- InPt4Fe3 in Pmmm: DFT (PBEsol) density 15.34 g/cm³, mean NN distance 2.645 Å, lattice parameter a 3.793 Å, b-axis length 3.899 Å, cell length c 7.779 Å, average of the 12 shortest interatomic distances from the In site 2.793 Å
- UAg2F6 in P-62m: DFT (PBEsol) density 7.669 g/cm³, mean NN distance 2.320 Å, lattice parameter a 6.212 Å, cell length c 3.678 Å, average of the 9 shortest interatomic distances from the Ag site 2.614 Å
- Ni6Pd5Mn in Pmm2: DFT (PBEsol) density 10.40 g/cm³, mean NN distance 2.523 Å, lattice parameter a 2.650 Å, b-axis length 4.218 Å, cell length c 13.42 Å, average of the 12 shortest interatomic distances from the Mn site 2.545 Å
- GaFe5 in P4/mmm: r2SCAN meta-GGA density 7.997 g/cm³, mean NN distance 2.490 Å, lattice parameter a 2.977 Å, cell length c 8.177 Å, average of the 8 shortest interatomic distances from the Ga site 2.534 Å
- Ag2InAsSe4 in I-4: HSE06 hybrid DFT density 5.303 g/cm³, mean NN distance 2.616 Å, lattice parameter a 6.161 Å, cell length c 11.90 Å, average of the 4 shortest interatomic distances from the Se site 2.638 Å
- Ag3Pt in Pm-3m: r2SCAN meta-GGA density 12.95 g/cm³, mean NN distance 2.865 Å, lattice parameter a 4.052 Å, shortest distance between platinum and a neighbouring atom 2.865 Å
- Ti3MgC in Pm-3m: r2SCAN meta-GGA density 3.892 g/cm³, mean NN distance 2.301 Å, lattice parameter a 4.250 Å, average of the 2 shortest interatomic distances from the Ti site 2.125 Å
- ScZnGa in P-62m: r2SCAN meta-GGA density 5.755 g/cm³, mean NN distance 2.666 Å, lattice parameter a 7.202 Å, cell length c 3.470 Å, average of the 9 shortest interatomic distances from the Zn site 2.739 Å
- Na2ThF6 in Immm: DFT (PBEsol) density 5.011 g/cm³, mean NN distance 2.314 Å, lattice parameter a 4.046 Å, b-axis length 5.557 Å, cell length c 11.55 Å, average of the 8 shortest interatomic distances from the Th site 2.323 Å
- Ni2ZrMg in P4/mmm, P4/mmm site ordering, fraction of unlike pairs = 33%: r2SCAN meta-GGA density 6.255 g/cm³, mean NN distance 2.698 Å
- PoSbBr in P3m1: r2SCAN+D3(BJ) density 6.733 g/cm³, mean NN distance 3.053 Å, lattice parameter a 4.251 Å, cell length c 6.472 Å, average of the 6 shortest interatomic distances from the Sb site 3.066 Å
- NaLu2NbO6 in R3, R3 order with 12% unlike pairs: HSE06 hybrid DFT density 6.758 g/cm³, mean NN distance 2.023 Å, lattice parameter a 5.526 Å, cell length c 31.33 Å
- TaSn2FeO8 in Immm: HSE06 hybrid DFT (remark: not the ground state) density 7.190 g/cm³, mean NN distance 1.991 Å, lattice parameter a 6.614 Å, b-axis length 6.725 Å, cell length c 12.51 Å, average of the 6 shortest interatomic distances from the Fe site 2.037 Å
- Sn2SSe in Pmc2_1: r2SCAN+rVV10 density 5.565 g/cm³, mean NN distance 2.663 Å, lattice parameter a 4.038 Å, b-axis length 4.533 Å, cell length c 11.36 Å, average of the 3 shortest interatomic distances from the Sn site 2.706 Å
- Mn2ZnGeO6 in R3: r2SCAN meta-GGA density 5.689 g/cm³, mean NN distance 1.913 Å, lattice parameter a 4.987 Å, cell length c 13.98 Å, average of the 6 shortest interatomic distances from the Zn site 2.158 Å
- InAlAsSb in P4/mmm: r2SCAN meta-GGA density 5.987 g/cm³, mean NN distance 2.856 Å, lattice parameter a 4.039 Å, cell length c 5.754 Å, average of the 6 shortest interatomic distances from the Al site 2.863 Å
- MnAu2SiS3Te in Cm: DFT (PBEsol) density 6.702 g/cm³, mean NN distance 2.293 Å, lattice parameter a 8.042 Å, b-axis length 7.919 Å, cell length c 6.755 Å, β (conventional cell) 126.2 deg
- ZnCoAl4O8 in F-43m: r2SCAN meta-GGA density 4.526 g/cm³, mean NN distance 1.918 Å, lattice parameter a 8.086 Å, average of the 4 shortest interatomic distances from the Zn site 1.949 Å
- C2H4N2Se2 in P2_1/c: r2SCAN+D3(BJ) density 2.649 g/cm³, mean NN distance 1.207 Å, lattice parameter a 4.102 Å, b-axis length 8.283 Å, cell length c 8.221 Å, β (conventional cell) 106.1 deg
- Hf2Mo2C3 in R3m: r2SCAN meta-GGA density 10.94 g/cm³, mean NN distance 2.181 Å, lattice parameter a 3.211 Å, cell length c 29.84 Å, Mo-site bond distance averaged over the first neighbor shell 2.177 Å
- InGaSbAs in Pmm2: r2SCAN meta-GGA density 5.524 g/cm³, mean NN distance 2.609 Å, lattice parameter a 4.315 Å, b-axis length 4.328 Å, cell length c 18.41 Å, average of the 4 shortest interatomic distances from the Sb site 2.716 Å
- GaNaS2 in I-42d: DFT (PBEsol) density 2.895 g/cm³, mean NN distance 2.399 Å, lattice parameter a 6.333 Å, average of the 4 shortest interatomic distances from the Na site 2.770 Å
- Ti6Hf2SiGe3 in C2: r2SCAN meta-GGA density 7.338 g/cm³, mean NN distance 2.635 Å, lattice parameter a 8.976 Å, b-axis length 8.805 Å, cell length c 5.098 Å, β (conventional cell) 90.03 deg
- ZnMgTe2 in P3m1: HSE06 hybrid DFT density 4.579 g/cm³, mean NN distance 2.706 Å, lattice parameter a 4.438 Å, cell length c 14.66 Å, average of the 4 shortest interatomic distances from the Mg site 2.766 Å